{"compound": "tetragonal CaSiN2", "space_group": "I-42d", "method": "GGA-PBEsol", "hole effective mass (harmonic mean over directions) [m₀]": 1.272, "isotropic shear modulus μ (Hill approximation) [GPa]": 77.70, "polycrystalline Young's modulus (Hill) [GPa]": 197.3, "second-order elastic constant C11 [GPa]": 346.6, "second-order elastic constant C12 [GPa]": 72.26}
{"compound": "rhombohedral ZnAlAsSe", "space_group": "R3m", "method": "mBJ", "hole effective mass (harmonic mean over directions) [m₀]": 0.345}
{"compound": "rhombohedral Sn2Pb3SeTe4", "space_group": "R3m", "method": "DFT-LDA", "remark": "doubtful", "hole effective mass (harmonic mean over directions) [m₀]": 0.096}
{"compound": "Tl2ZnGeS4", "space_group": "I-42m", "method": "DFT-LDA", "hole effective mass (harmonic mean over directions) [m₀]": 0.580, "isotropic shear modulus μ (Hill approximation) [GPa]": 17.15, "polycrystalline Young's modulus (Hill) [GPa]": 45.34, "second-order elastic constant C11 [GPa]": 64.97, "second-order elastic constant C12 [GPa]": 25.62}
{"compound": "orthorhombic In4AlAs2P3", "space_group": "Imm2", "method": "GGA-PBEsol", "hole effective mass (harmonic mean over directions) [m₀]": 0.111, "isotropic shear modulus μ (Hill approximation) [GPa]": 32.03, "polycrystalline Young's modulus (Hill) [GPa]": 82.63, "Poisson's ratio (Voigt–Reuss–Hill average)": 0.290, "Vickers hardness (empirical model) [GPa]": 4.836}
{"compound": "trigonal BaSr2Bi2", "space_group": "P-3m1", "method": "GGA-PBEsol", "remark": "doubtful: two programs disagree under PBEsol", "hole effective mass (harmonic mean over directions) [m₀]": 0.209}
{"compound": "PbSi4O9", "space_group": "C2", "method": "vdW-DF3-opt2", "remark": "doubtful", "hole effective mass (harmonic mean over directions) [m₀]": 2.579}
{"compound": "tetragonal Ba2Ag2SeTeCl2", "space_group": "P4mm", "method": "r²SCAN", "hole effective mass (harmonic mean over directions) [m₀]": 0.635}
{"compound": "Gd3GaO6", "space_group": "Cm", "method": "r²SCAN", "remark": "doubtful", "hole effective mass (harmonic mean over directions) [m₀]": 1.456}
{"compound": "rhombohedral CaMgSe2", "space_group": "R3m", "method": "DFT-LDA", "hole effective mass (harmonic mean over directions) [m₀]": 0.354, "E − E(R-3m) [meV atom⁻¹]": 72.27}
{"compound": "rhombohedral Mg3Al2O6", "space_group": "R3m", "method": "GAM", "hole effective mass (harmonic mean over directions) [m₀]": 3.142}
{"compound": "rhombohedral KIrSe2", "space_group": "R-3m", "method": "WC", "hole effective mass (harmonic mean over directions) [m₀]": 0.834}
{"compound": "tetragonal RbPbI3", "space_group": "I4/mcm", "method": "r²SCAN", "hole effective mass (harmonic mean over directions) [m₀]": 0.246}
{"compound": "rhombohedral Sr2AgP", "space_group": "R-3m", "method": "GGA-PBEsol", "remark": "doubtful: two programs disagree under PBEsol", "hole effective mass (harmonic mean over directions) [m₀]": 2.224}
{"compound": "monoclinic K2CaSnO4", "space_group": "P2/m", "method": "r2SCAN+D3(BJ)", "remark": "doubtful", "hole effective mass (harmonic mean over directions) [m₀]": 1.374}
{"compound": "rhombohedral ZnIn2HfO6", "space_group": "R3", "method": "rMS-RPBEl", "hole effective mass (harmonic mean over directions) [m₀]": 1.531}
{"compound": "trigonal RbNaTeBr6", "space_group": "P312", "method": "GGA-PBEsol", "remark": "doubtful", "hole effective mass (harmonic mean over directions) [m₀]": 5.337}
{"compound": "monoclinic MgPb2I6", "space_group": "C2/m", "method": "DFT-LDA", "hole effective mass (harmonic mean over directions) [m₀]": 0.710}
{"compound": "rhombohedral Al4BAs5", "space_group": "R3m", "method": "GGA-PBEsol", "hole effective mass (harmonic mean over directions) [m₀]": 0.175}
{"compound": "rhombohedral CaZrO3", "space_group": "R-3c", "method": "GGA-PBEsol", "hole effective mass (harmonic mean over directions) [m₀]": 0.740}
{"compound": "monoclinic CuAgB2O4", "space_group": "C2", "method": "r2SCAN+rVV10", "hole effective mass (harmonic mean over directions) [m₀]": 2.586, "enthalpy of mixing ΔH_mix from the C2/c end members AgBO2 and CuBO2 [meV atom⁻¹]": 26.60}
{"compound": "cubic NbRhPb", "space_group": "F-43m", "method": "r²SCAN", "remark": "doubtful", "hole effective mass (harmonic mean over directions) [m₀]": 0.449}
{"compound": "monoclinic Ca4Mg2Te5S", "space_group": "C2/m", "method": "HSE", "hole effective mass (harmonic mean over directions) [m₀]": 0.391, "isotropic shear modulus μ (Hill approximation) [GPa]": 27.27, "polycrystalline Young's modulus (Hill) [GPa]": 67.51, "maximum phonon frequency at Γ (simulation cell) [1/cm]": 254.4, "Poisson's ratio (Voigt–Reuss–Hill average)": 0.238, "longitudinal wave velocity of the polycrystalline aggregate [km s⁻¹]": 4.345}
{"compound": "Zn2CdHgS3Se", "space_group": "Pm", "method": "vdW-DF3-opt2", "hole effective mass (harmonic mean over directions) [m₀]": 0.161, "enthalpy of mixing ΔH_mix from the Pm end members Cd3HgS3Se and Zn3HgS3Se [meV atom⁻¹]": -5.832}